DFT results

Task: estimate the DFT (r2SCAN) result for an O vacancy near the interface of amorphous HfO2 on amorphous Al2O3 (0.9 Å into the amorphous Al2O3 from interface 1, at a site bonded to 2 Al + 1 Hf) (remark: one site in one model; shallow levels aren't counted; a lower structure may be missing).
Answer: stable charge with the Fermi level at the VBM of amorphous HfO2 2 e and stable charge with the Fermi level at the CBM of amorphous HfO2 0.00 e